DFT results

compound  symmetry  system  method  result
Ba2CuScO4  P4/mmm  -  r2SCAN+rVV10  work of adhesion to Ag(001) (r2SCAN+rVV10) 0.49 J m-2; excess energy per unit area of the interface with silver (001) at the r²SCAN+rVV10 level 1.91 J m-2; wetting ratio with the silver (001) surface calculated using r2SCAN with the rVV10 van der Waals correction 0.19
AlZnAsSe  Pmn2_1  partner: Ag(001), face: (1 0 0)  r2SCAN+rVV10  work of adhesion to Ag(001) (r2SCAN+rVV10) 0.95 J m-2; wetting ratio with the silver (001) surface calculated using r2SCAN with the rVV10 van der Waals correction 0.37; excess energy per unit area of the interface with silver (001) at the r²SCAN+rVV10 level 1.09 J m-2
AlTaO4  C2/m  partner: Ag(001)  r2SCAN+rVV10  work of adhesion to Ag(001) (r2SCAN+rVV10) 0.60 J m-2; wetting ratio with the silver (001) surface calculated using r2SCAN with the rVV10 van der Waals correction 0.23; excess energy per unit area of the interface with silver (001) at the r²SCAN+rVV10 level 1.79 J m-2
Sr4As2O  I4/mmm  -  r2SCAN+rVV10  work of adhesion to Ag(001) (r2SCAN+rVV10) 1.03 J m-2
gamma-Y2Si2O7  P2_1/c  partner: Ag(001), face: (0 1 0)  r2SCAN+rVV10  work of adhesion to Ag(001) (r2SCAN+rVV10) 0.71 J m-2; wetting ratio with the silver (001) surface calculated using r2SCAN with the rVV10 van der Waals correction 0.28; excess energy per unit area of the interface with silver (001) at the r²SCAN+rVV10 level 1.91 J m-2